Simulation summary

Ga2O3 in the amorphous phase, O atom (bonded to 3 Ga; 3.06 Å from the defect) (the higher in shift of 2 such) at an O vacancy (charge 0; the missing O was bonded to 3 Ga; nearest metals Ga at 1.6 Å, Ga at 1.6 Å, Ga at 1.9 Å, Ga at 3.4 Å and Ga at 3.5 Å) by DFT-r2SCAN (remark: not checked against measurements; a learned potential made the glass; with the core hole its sign may differ) => initial-state contribution to the O 1s binding energy shift from the average over O atoms in the defect-free film 0.34 eV, initial-state O 1s core-level binding energy shift relative to the same atom in the defect-free structure -0.10 eV
zinc-blende GaP (space group F-43m), O on P's site next to a vacancy of Ga, in its lowest form at each charge by DFT-r2SCAN (remark: not checked against measurements) => minimum principal component of the elastic dipole tensor for q = 0 (positive = expansive) -16.5 eV, middle principal value of the elastic dipole tensor Pij at q = 0 (positive = expands the crystal) -16.5 eV, maximum eigenvalue of the elastic dipole tensor Pij for q = 0 (positive = expansive) -1.2 eV
the gas-phase reaction SiH2Cl2 + HF → SiH2FCl + HCl by PBE0-D3(BJ) => enthalpy of reaction at 298 K -35.9 kJ mol⁻¹, reaction entropy ΔSr (298 K, 1 bar) 7 J/(mol K)
clean (001) face of TiSi2 in the C54 structure, C atom (bonded to H, 2 C and Mg; one of 6 alike) of intact adsorbed MgCp2, coverage 0.64 per nm² by r²SCAN on r²SCAN+rVV10 geometries (remark: the thin slab distorts; the surface is metastable, as it has a lower form; partly dissociated, with a bond stretched by over 18%; a charge-transfer final state, so the main line may lie higher) => Bader charge on C in the core-hole state, including the charge of the hole -1.28 e, adsorbate's uptake of Bader electrons in response to core ionisation (overstates the charge transfer) 0.48